HSE06 hybrid DFT predicts that the complex formed by N on the O site and N on the O site (N$_{\mathrm{O}}$–N$_{\mathrm{O}}$) in alpha-quartz GeO$_{2}$ in P3$_{1}$21 (charge +1, spin 1/2, about C1 symmetry, nucleus: Ge with 3 O at 1.71 to 1.74 Å and 1 N at 1.92 Å, 2.72 Å from the atom with the most spin) (remark: the isotropic part lacks core polarization) has a principal ⁷³Ge hyperfine value (smallest in size) of 6.63 MHz, a principal ⁷³Ge hyperfine value (middle in size) of 7.14 MHz and a principal ⁷³Ge hyperfine value (largest in size) of 8.04 MHz. HSE06 hybrid DFT predicts that Au on Si's site in zinc-blende SiGe in F-43m (an ordered alloy, charge +1, spin 1, about C1 symmetry, nucleus: Ge with 3 Si at 2.38 to 2.41 Å and 1 Au at 2.49 Å, 2.49 Å from the atom with the most spin) (remark: the ground state is unsure; the isotropic part lacks core polarization) has a principal ⁷³Ge hyperfine value (smallest in size) of -8.93 MHz, a principal ⁷³Ge hyperfine value (middle in size) of -9.53 MHz and a principal ⁷³Ge hyperfine value (largest in size) of -28.3 MHz. HSE06 hybrid DFT gives the complex formed by Ge on the Al site and Zr on the Al site (Ge$_{\mathrm{Al}}$–Zr$_{\mathrm{Al}}$) in wurtzite AlN in P6$_{3}$mc (charge +1, spin 1/2, about Cs symmetry, nucleus: Ge with 4 N at 1.85 to 1.89 Å, part of the defect, 3.35 Å from the atom with the most spin) (remark: this charge is never the stable one; the isotropic part lacks core polarization) a principal ⁷³Ge hyperfine value (smallest in size) of -41.4 MHz, a principal ⁷³Ge hyperfine value (middle in size) of -41.6 MHz and a principal ⁷³Ge hyperfine value (largest in size) of -44.9 MHz. HSE06 hybrid DFT gives the complex formed by Ge on the Zr site and Ge on the Zr site (Ge$_{\mathrm{Zr}}$–Ge$_{\mathrm{Zr}}$) in monoclinic ZrO$_{2}$ in P2$_{1}$/c (charge -1, spin 1/2, about C1 symmetry, nucleus: Ge with 3 O at 1.83 to 1.87 Å, part of the defect and with the most spin) (remark: this charge is never the stable one; the isotropic part lacks core polarization) a principal ⁷³Ge hyperfine value (smallest in size) of -1012 MHz, a principal ⁷³Ge hyperfine value (middle in size) of -1013 MHz and a principal ⁷³Ge hyperfine value (largest in size) of -1059 MHz.